Calculations on H4K2Mg [#139] with r²SCAN yield a quadrupole coupling size (Mg) of 2.83 MHz and a highest NQR line (Mg) of 0.848 MHz.